We ran r2SCAN+rVV10 on a 5-atom Zn cluster on Mo(110) (lowest heaped or upright form) and found that its min. d(Zn–Zn), intracluster is 2.46 Å, its minimum distance to surface Mo atoms is 2.56 Å, its cluster net charge from Bader analysis is -0.50 e, its cluster net spin magnetic moment from Hirshfeld analysis is 0.0 Bohr magnetons and its cluster–support adhesion energy, E_adh (gas-phase cluster fixed in the adsorbed geometry as reference, positive for binding) is 8.61 eV.

When a 4-atom Zn cluster on W(110), with half a layer of O in threefold hollows (2×1) (lowest flat-lying form) is calculated with r2SCAN+rVV10 (remark: the flat form isn't level), the min. d(Zn–Zn), intracluster is 2.48 Å, the minimum distance to surface O atoms is 2.05 Å, the cluster net charge from Bader analysis is 0.62 e, the cluster net spin magnetic moment from Hirshfeld analysis is 0.0 Bohr magnetons and the cluster–support adhesion energy, E_adh (gas-phase cluster fixed in the adsorbed geometry as reference, positive for binding) is 4.73 eV.

When a 2-atom Zn cluster on bare InP(110) (lowest flat-lying form) is calculated with r2SCAN+rVV10, the min. d(Zn–Zn), intracluster is 2.90 Å, the minimum distance to surface P atoms is 2.46 Å, the cluster net charge from Bader analysis is 0.41 e, the cluster net spin magnetic moment from Hirshfeld analysis is 0.0 Bohr magnetons and the cluster–support adhesion energy, E_adh (gas-phase cluster fixed in the adsorbed geometry as reference, positive for binding) is 1.99 eV.

We ran r2SCAN+rVV10 on a 2-atom Zn nanocluster on Ru(0001) with O occupying 25% of the hcp hollows in a (2×2) superstructure (most stable isomer not lying flat on the surface) (remark: the slab's magnetism may be an artefact) and found that its min. d(Zn–Zn), intracluster is 2.43 Å, its minimum distance to surface Ru atoms is 2.54 Å, its cluster net charge from Bader analysis is 0.45 e, its cluster net spin magnetic moment from Hirshfeld analysis is 0.0 Bohr magnetons and its cluster–support adhesion energy, E_adh (gas-phase cluster fixed in the adsorbed geometry as reference, positive for binding) is 2.33 eV.

We ran DFT (PBEsol) on Zn_4 on clean RuAl(110) (lowest-energy 2D structure, lying flat) and found that its min. d(Zn–Zn), intracluster is 2.58 Å, its minimum distance to surface Ru atoms is 2.44 Å, its cluster net charge from Bader analysis is 0.19 e, its cluster net spin magnetic moment from Hirshfeld analysis is 0.0 Bohr magnetons and its cluster–support adhesion energy, E_adh (gas-phase cluster fixed in the adsorbed geometry as reference, positive for binding) is 7.56 eV.